Calculated properties

| Crystal | Symmetry | Case | Method | Remark | Result |
|---|---|---|---|---|---|
| BaMg6In2 | P4/mmm, No. 123 | - | PET-OMat-S (machine-learned potential) | - | elastic stiffness coefficient c44 26.61 GPa; Poisson's ratio (Voigt–Reuss–Hill average) 0.257; polycrystalline longitudinal sound velocity 4.036 km s⁻¹; S-wave velocity of the polycrystalline material 2.310 km s⁻¹; Debye temperature from elastic constants 254.6 K |
| MgZn6In | P-6m2, No. 187 | - | HSE06 | - | mean density of states in a window of roughly ±0.2 eV centred on E_F 0.283 states/eV per atom |
| Mo2WN6 | C222 | - | PBEsol | doubtful | harmonic average of the effective mass of holes over crystal directions 0.706 mₑ |
| Ge2Sn2S3Se | R3m, No. 160 | +3.38% shear deformation between [1-100] and [0001] | rev-vdW-DF2 | without LO-TO splitting | highest Γ-point phonon frequency 243 cm⁻¹ |
| Ba2SnI6 | C2/m, No. 12 | - | DD-r2SCANH | - | theoretical minimum direct energy gap 3.923 eV |
| BaGa2Se4 | Cccm, No. 66 | - | HSE06 | - | theoretical VBM–CBM gap 2.85 eV |
| Cd5ZnSSe5 | R3, No. 146 | +1% biaxial strain in (0001), no Poisson relaxation | HSE12s | - | wavenumber of the lowest-lying optical phonon at the Brillouin zone centre (negative if imaginary) 42.09 cm⁻¹ |
| In3GaPAs3 | Amm2, No. 38 | - | r2SCAN | - | wavenumber of the lowest-lying optical phonon at the Brillouin zone centre (negative if imaginary) 43.47 cm⁻¹ |
| Na2HgGeTeSSe2 | P1, No. 1 | - | PBEsol | - | crystal density 4.973 g/cm3; average distance from each atom to its closest neighbor 2.484 Å; unit cell dimension a 5.530 Å; cell length b 5.936 Å; length of lattice vector c 6.908 Å; average of the 4 shortest interatomic distances from the Na site 2.965 Å |
| ZnHgO2 | C2/c | - | LDA | - | theoretical VBM–CBM gap 0.88 eV |
| BaMg2P2 | P-3m1 | - | HSE06 | - | theoretical minimum direct energy gap 2.486 eV |
| BaSe3 (barium triselenide) | Cmcm, No. 63 | - | PET-OMAD-S (machine-learned potential) | - | modulus of rigidity (Hill average) 7.98 GPa; isotropic Young's modulus in the Voigt–Reuss–Hill (VRH) scheme 21.14 GPa; Poisson's ratio (Voigt–Reuss–Hill average) 0.324; polycrystalline longitudinal sound velocity 2.531 km s⁻¹; S-wave velocity of the polycrystalline material 1.292 km s⁻¹; Debye temperature from elastic constants 135.1 K |
| Ti2CuGe | P4/mmm, No. 123 | - | HSE12s | without LO-TO splitting | highest Γ-point phonon frequency 335 cm⁻¹ |
| RbCd2BO3Br2 | R32, No. 155 | - | r2SCAN | - | volume per atom 27.4 Å³ per atom |
| ZnZr3N | Pmmm, No. 47 | - | PBEsol | - | E_form -0.85 eV per atom |
| InGaTe2 | P3m1, No. 156 | +2.4% biaxial strain in (0001), no Poisson relaxation | r2SCAN+rVV10 | - | theoretical minimum direct energy gap 0.232 eV |